amorphous SiO2 surface with 1.4 free OH/nm², etch step (*O)3Si(OH) + HF(g) + HF(g) → (*O)3SiF + HF(g) + H2O(g) (HF replacing OH, with a second HF as the proton's relay), initial coordination shell of the reacting Si: 4 O at 1.62, 1.64, 1.64 and 1.66 Å, scissile bond 1.62 Å, supercell area 1.45 nm² / transition-state theory on rev-vdW-DF2//r2SCAN+rVV10 (remark: r2SCAN+rVV10 missed its lab check on barriers; one patch of a glass that a learned potential made; one site of one small amorphous model; other bonds change too; the surface is metastable, as it has a lower form) / log10 of the elementary-step rate constant in s⁻¹ from the adsorbed state at T = 25 °C: 3.0 / log10 of the elementary-step rate constant in s⁻¹ from the adsorbed state at T = 250 °C: 6.5 / log10 of the elementary-step rate constant in s⁻¹ from the adsorbed state at T = 600 °C: 8.3
gaseous Si(nPr)F3⁻, doublet, anion of: trifluoro(propyl)silane / ωB97X-D3(BJ) (remark: the ion is at best metastable) / zero-point vibrational energy: 2.758 eV
gas-phase ion-pair formation e⁻ + AlMeBr → AlBr⁺ + CH3⁻ + e⁻ / B2GP-PLYP-D3(BJ)//ωB97X-D3(BJ) (remark: not checked against measurements) / thermochemical reaction threshold ΔE(0 K): 10.44 eV
amorphous InGaZnO4, O atom (bonded to 2 In, 1 Ga and 1 Zn; 2.47 Å from the defect) at interstitial H (charge -1; as H on metal; nearest metals Ga at 1.8 Å, In at 2.0 Å, Ga at 2.9 Å, In at 2.9 Å and In at 3.0 Å) / HSE06 on r2SCAN geometries (remark: such values missed their lab check; a learned potential made the glass; usually not the lowest form at this charge) / ¹⁷O QCC (C_Q): -3.48 MHz
initially bare amorphous HfO2, after replacing 5.0 O per nm² by S, 1.20 nm² cell / r2SCAN+rVV10 (remark: a rebuilt layer, which a real surface needn't reach; one patch of a glass that a learned potential made) / broken back-bond count per simulation cell: 3
amorphous In2O3, O atom (bonded to 4 In at 2.13 to 2.22 Å), quenched sample no. 2, free of defects / LAK on r2SCAN geometries (remark: such values missed their lab check; a learned potential made the glass) / ¹⁷O QCC (C_Q): 1.06 MHz
single interstitial Al atom in a-ZrSiO4, defect charge +1, ensemble average over cells / r2SCAN meta-GGA (remark: a learned potential made the glass; charge or spin leaves the guest in some cells) / Bader charge of Al in the initial state of the migration: 2.59 e / total magnetic moment in the initial state of migration: 0 μ_B / d_NN(Al) in the initial state of migration: 1.73 angstrom / host strain energy at the start of the migration path: 8.69 eV
otherwise H-terminated Si(001)-(2×1) with nonrebonded SB steps, reaction SiH3CH3(g) → SiH3* + CH3* (dissociative adsorption) at two neighbouring atoms of a step's edge (bare Si and bare Si), 4.73 nm² slab cell / RPBE//r2SCAN+rVV10 (remark: not checked against measurements) / adsorption energy before reaction (negative if bound): 0.22 eV / E_rxn (product vs. separated reactants): -1.42 eV
sublimation In2(mmp)2(Me)4(s) → In2(mmp)2(Me)4(g), 2 formula units per primitive cell of the P21/c molecular crystal / r2SCAN+rVV10//rev-vdW-DF2 (remark: the same calculation in rev-vdW-DF2 missed its lab check on differences between like compounds) / static sublimation energy without vibrational contributions: 127.2 kJ/mol / subl. enthalpy (298 K, ΔE_static − 2RT approximation): 122.2 kJ/mol
dissociative attachment process e + IrH(CO) → H⁻ + Ir(CO) in the gas phase / ωB97M-V//ωB97X-D3(BJ) (remark: not checked against measurements; includes a large, rough spin-orbit shift) / thermochemical reaction threshold ΔE(0 K): 1.87 eV
hydroxylated ZrO2(-111) in the monoclinic phase, with 4.5 bridging OH/nm², reaction O-H* + Ru(dmpd)2 → O-Ru(dmpd)* + Hdmpd (Ru(dmpd)2 = bis(2,4-dimethylpentadienyl)ruthenium), 1.33 nm² supercell, gas pressure 10 Pa / transition-state theory on rev-vdW-DF2//r2SCAN+rVV10 (remark: this method missed its lab check on sticking probabilities; an upper limit) / log10 of the net turnover frequency in s⁻¹ at 150 °C, neglecting competing reactions: -7.3 / log10 of the net turnover frequency in s⁻¹ at 250 °C, neglecting competing reactions: -6.2 / log10 of the net turnover frequency in s⁻¹ at 350 °C, neglecting competing reactions: -5.5 / log10 of the net turnover frequency in s⁻¹ at 450 °C, neglecting competing reactions: -4.9
pristine W(110), reaction Mo(PhEt)2 → C16H19Mo* + H* (by C-H scission; Mo(PhEt)2 = bis(ethylbenzene)molybdenum) at a full inhibitor layer of butanal (bound by butanal → C4H7O* + ½ H2; 4.0 per nm²), lateral cell area: 1.48 nm² / optB88-vdW//r2SCAN+rVV10 (remark: not checked against measurements) / transition-state energy relative to the separated reactants: 1.34 eV / transition-state energy relative to the adsorbed state: 2.36 eV / TS energy on the inhibited surface relative to that on the uninhibited surface, each at its best site: 4.23 eV / reaction energy before product desorption, relative to the separated reactants: 0.47 eV